First-principles data

Q: What does WC give for majindeite (Mg2Mo3O8) (remark: doubtful: it includes the strain energy of another functional's geometry)?
A: The ΔHf is -2.3 eV per atom.

Task: estimate the r²SCAN result for Rh7Co2(10-10) (space group P-31m, #162) (slab thickness = 7.9 Å) (remark: not the ground state).
Answer: average nearest-neighbor distance 2.500 Å, vertical distance between the film's topmost and bottommost nuclei 6.445 Å and shortest interatomic contact 2.403 Å

Q: What does DFT-LDA give for a neutral S vacancy (VS) (site 3 of 4) in Hg3Zn4S7 (space group I-4m2, #119) (pure-element reservoirs, 28-atom supercell) (remark: doubtful: it includes the strain energy of another functional's geometry)?
A: The E_form is 3.0 eV.

Task: estimate the r²SCANh result for a neutral Ti vacancy (VTi) in TiP2S6 (space group R3, #146) (36 atoms per supercell).
Answer: computed widest DOS gap near the Fermi level EF 1.226 eV, total magnetization of the cell 4 μ_B and maximum spin magnetic moment on a single atom 0.337 μ_B